When AgCuCl2 [P4/mmm] is calculated with GW (G0W0@PBE), the calculated band gap is 1.10 eV.
We ran r2SCAN on tetragonal YScInN$_{3}$ (yttrium scandium indium nitride) [I4mm] (ε$_{biax}$ = -2% in the (100) plane) (remark: without LO-TO splitting) and found that its top optical phonon is 628 cm⁻¹.
We ran r2SCAN on tetragonal CaMnAsBi [I$\bar{4}$m2] (using the BaMnAsBi cell parameters) and found that its net moment is 0.00 μB per atom.
When magnetite (iron(II,III) oxide) [Fd$\bar{3}$m] (uniaxially strained by -2% along [001]) is calculated with PBEsol, the calculated band gap is 0.00 eV.